## BaCoGa6 (space group P4/mmm, No. 123), Zn_{Ga} (next to 5 Ga), 4.17% Zn substitution
r2SCAN results
N(E) within ~0.4 eV of E_F: 0.505 states/eV per atom

## La2Cu9Mn3As7 (space group P-6), Ba substituting for La (18-fold site), 1 in 4
r2SCAN results
remark: not the ground state
N(E) within ~0.4 eV of E_F: 0.219 states/eV per atom
spin polarization near E_F: 15.43 %
net spin magnetization integrated over the cell: 27.63 μ_B
maximum site-projected spin moment: 4.098 μ_B

## NiCo2Se4 (space group I41/amd, No. 141), P_{Se}, site fraction 1/16
HSE06 results
N(E) within ~0.4 eV of E_F: 0.382 states/eV per atom

## ordered MnFeCoGa0.5Al0.5 (space group P-4m2, No. 115), neutral V_{Mn} (site 2 of 2), cell size N_atoms = 32
PBEsol results
remark: doubtful
N(E) within ~0.4 eV of E_F: 0.992 states/eV per atom
spin polarization near E_F: 35.35 %
net spin magnetization integrated over the cell: 25.59 μ_B
maximum site-projected spin moment: 2.484 μ_B